Within WC, L12 Ni3Pd (Pm-3m) is found to have a DOS near EF (about ±0.2 eV) of 1.613 states/eV per atom, an average Fermi velocity of 2.633 10⁵ m/s, an electron spin polarization in an energy window around EF of -75.94 % and a maximum site-projected spin moment of 0.733 μ_B.

Within PBE+U, CrLu3O6 (Cmc21) is found to have an a-axis lattice constant of 8.701 Å, a lattice parameter b of 10.66 Å and a lattice constant c of 5.379 Å.

HgCd5S2Se4 (P3m1) was studied in DFT-PBEsol, where its ρ equals 5.813 g/cm3, its average distance from each atom to its closest neighbor equals 2.590 Å, its a-axis lattice constant equals 4.255 Å, its lattice constant c equals 20.82 Å and its Hg-site bond length averaged over the 4 nearest neighbours equals 2.640 Å.

BaSrTi2O6 (Pm) (+1.6% biaxial strain in the (100) plane) was studied in DFT-PBE, where its harmonic mean of the directional hole effective masses equals 1.225 m0.

Within DFT-PBE, NbTaP2 (Imm2) (+1.2% biaxial strain parallel to (010)) is found to have a lowest ω_opt(Γ) (< 0 if imaginary) of 154.2 cm^-1.

InTaSe2 (P-6m2) was studied in DFT-PBEsol, where its mean atomic volume equals 23.0 Å³ per atom.

calcium dichloride (R-3m) was studied in PBE+D3(BJ), where its lowest ω_opt(Γ) (< 0 if imaginary) equals 165.4 cm^-1, its one-third of the trace of the high-frequency dielectric tensor equals 2.829, its direction-averaged n(0) equals 1.682 and its linear birefringence (e-ray index minus o-ray index) equals -0.070. Experimentally, CaCl2 (phase not stated) has a refractive index of 1.52 (orthorhombic).

AsTe (Fm-3m) (+1% biaxial strain parallel to (111)) was studied in DFT (LDA) (remark: doubtful), where its DOS near EF (about ±0.2 eV) equals 0.533 states/eV per atom and its average Fermi velocity equals 14.77 10⁵ m/s.